Computed values

We ran r2SCAN ΔSCF on r2SCAN+rVV10 geometries on a surface Al atom (bonded to 5 O, and to S of the adsorbate; 2.0 Å below the adsorbate-free surface's top heavy atom) beside intact adsorbed HexSH on a-Al$_2$O$_3$ (7.2 OH/nm²) (coverage 0.45 per nm²) (remark: its lab check passed, but had no case like this; one small patch, and a learned potential made the glass; the surface is metastable, as it has a lower form) and found that its core-level Al 2p3/2 binding-energy shift (relative to the substrate's own line) is 0.55 eV, its initial-state part of the Al 2p3/2 shift (relative to the substrate's own line) is 0.58 eV and its final-state (screening) part of the Al 2p3/2 shift (relative to the substrate's own line) is -0.03 eV.